Calculated properties

| Crystal | Symmetry | Case | Functional | Remark | Result |
|---|---|---|---|---|---|
| Co₅Ru₄Ni | P3m1 | - | DFT (PBEsol) | doubtful | density of states within about 0.2 eV of the Fermi level 1.141 states/eV per atom; spin polarisation near the Fermi level -16.15 % |
| SnHfWS₆ | P3m1 | - | TPSS | - | density of states within about 0.2 eV of the Fermi level 0.201 states/eV per atom |
| Zr₂Al₃ | Fdd2 | -1% biaxial strain in the (001) plane | rVV10 | - | density of states within about 0.2 eV of the Fermi level 0.570 states/eV per atom; energy relative to the unstrained cell 2.715 meV/atom; mean in-plane stress, positive in tension -2.457 GPa |
| V₇Ni | Im3̄m | - | hybrid DFT (HSE06) | - | density of states within about 0.2 eV of the Fermi level 0.761 states/eV per atom |
| Hf₂Ni₃Si₄ | P3̄m1 | on the lattice of Ti2Ni3Si4 | DFT (LDA) | - | density of states within about 0.2 eV of the Fermi level 0.453 states/eV per atom |
| Nb₃Mo₂Al | P4/mmm | - | hybrid DFT (HSE06) | - | density of states within about 0.2 eV of the Fermi level 0.376 states/eV per atom; shear modulus (Hill average) 87.62 GPa; Young's modulus (Hill average) 229.4 GPa; elastic constant C11 365.5 GPa; elastic constant C12 123.8 GPa; elastic constant C13 130.2 GPa |
| MgScRhPt | F4̄3m | - | vdW-DF-C09 | - | density of states within about 0.2 eV of the Fermi level 0.480 states/eV per atom; mean Fermi velocity 4.166 10⁵ m/s |
| MgHfZrAg | P4mm | - | vdW-DF-C09 | - | density of states within about 0.2 eV of the Fermi level 0.501 states/eV per atom; mean Fermi velocity 4.311 10⁵ m/s |
| Pt₆GaGe | I4̄2m | -1.6% biaxial strain in the (001) plane | PBEsol+SOC | - | density of states within about 0.2 eV of the Fermi level 0.621 states/eV per atom |
| body-centered cubic lanthanum | - | - | PBEsol+SOC | - | density of states within about 0.2 eV of the Fermi level 2.973 states/eV per atom; mean Fermi velocity 2.786 10⁵ m/s |
| InPd6Te | P4/mmm | +2% uniaxial strain along [110] | r2SCAN+SOC | - | density of states within about 0.2 eV of the Fermi level 0.450 states/eV per atom; energy relative to the unstrained cell 2.291 meV/atom; uniaxial stress, positive in tension 2.144 GPa |
| D022 NbPd3 | I4/mmm | - | WC | - | density of states within about 0.2 eV of the Fermi level 0.482 states/eV per atom; mean Fermi velocity 4.485 10⁵ m/s |
| ordered In₀.₅Ga₀.₅As₀.₂₅Sb₀.₇₅ | P4mm | - | AM05 | - | density of states within about 0.2 eV of the Fermi level 0.578 states/eV per atom |
| TiRuIr₂Si₅ | P3m1 | - | r2SCAN-L | - | density of states within about 0.2 eV of the Fermi level 0.466 states/eV per atom |
| MgAu₂Ga | Fm3̄m | +2.4% biaxial strain in the (001) plane | DFT (LDA) | - | density of states within about 0.2 eV of the Fermi level 0.299 states/eV per atom |
| ordered MnSe₀.₅Te₀.₅ | Pmmn | on the lattice of Cd2SeTe | DFT (r2SCAN) | - | density of states within about 0.2 eV of the Fermi level 0.083 states/eV per atom; spin polarisation near the Fermi level 99.93 %; largest spin moment on one atom 4.549 μB |